First-principles data

## Bi1 In6 La1 [Cmmm, #65]
r2SCAN results
reflectance (450 nm): 72 %
reflectance (550 nm): 73 %
reflectance (633 nm): 77 %
reflectance (650 nm): 78 %

## Ru1 Y3 Zn2 [P4/mmm, #123]
r2SCAN results
reflectance (450 nm): 45 %
reflectance (550 nm): 52 %
reflectance (633 nm): 51 %
reflectance (650 nm): 50 %

## Cu1 Hf2 N1 [Cmcm, #63]
r2SCAN results
reflectance (450 nm): 49 %
reflectance (550 nm): 52 %
reflectance (633 nm): 59 %
reflectance (650 nm): 58 %

## Ga3 Rh1 Y1 [Pm-3m, #221]
r2SCAN results
reflectance (450 nm): 51 %
reflectance (550 nm): 53 %
reflectance (633 nm): 49 %
reflectance (650 nm): 48 %

## Ga8 La3 Zn3 [C2/m, #12]
r2SCAN results
reflectance (450 nm): 61 %
reflectance (550 nm): 63 %
reflectance (633 nm): 63 %
reflectance (650 nm): 63 %

## Cu2 Dy1 Si2 [I4/mmm, #139]
r2SCAN results
reflectance (450 nm): 48 %
reflectance (550 nm): 46 %
reflectance (633 nm): 54 %
reflectance (650 nm): 54 %

## Cu1 Zn5 [Cm, #8]
r2SCAN results
reflectance (450 nm): 75 %
reflectance (550 nm): 69 %
reflectance (633 nm): 66 %
reflectance (650 nm): 65 %

## Au1 In8 Sn2 [C2/m, #12]
r2SCAN results
reflectance (450 nm): 84 %
reflectance (550 nm): 83 %
reflectance (633 nm): 83 %
reflectance (650 nm): 83 %

## Ga1 Mg5 Sn4 [P4/mmm, #123]
r2SCAN results
reflectance (450 nm): 75 %
reflectance (550 nm): 72 %
reflectance (633 nm): 77 %
reflectance (650 nm): 78 %

## Au1 C1 Ir1 Sr2 [P4/mmm, #123]
r2SCAN results
reflectance (450 nm): 40 %
reflectance (550 nm): 48 %
reflectance (633 nm): 49 %
reflectance (650 nm): 47 %

## Ca1 Cu4 Mg1 [F-43m, #216]
r2SCAN results
reflectance (450 nm): 53 %
reflectance (550 nm): 70 %
reflectance (633 nm): 73 %
reflectance (650 nm): 73 %

## Au2 Pd1 Sb4 [C2/m, #12]
r2SCAN results
reflectance (450 nm): 68 %
reflectance (550 nm): 71 %
reflectance (633 nm): 71 %
reflectance (650 nm): 72 %

## Te5 Zn1 [Cmmm, #65]
r2SCAN+rVV10 results
reflectance (450 nm): 69 %
reflectance (550 nm): 76 %
reflectance (633 nm): 79 %
reflectance (650 nm): 80 %

## Ga3 Mg2 Pd2 [C2/m, #12]
r2SCAN results
reflectance (450 nm): 60 %
reflectance (550 nm): 63 %
reflectance (633 nm): 64 %
reflectance (650 nm): 64 %

## Au1 Ga5 Sc3 [P-62m, #189]
r2SCAN results
reflectance (450 nm): 57 %
reflectance (550 nm): 55 %
reflectance (633 nm): 57 %
reflectance (650 nm): 56 %

## Al3 Ca2 Ni1 [R-3m, #166]
r2SCAN results
reflectance (450 nm): 58 %
reflectance (550 nm): 61 %
reflectance (633 nm): 58 %
reflectance (650 nm): 59 %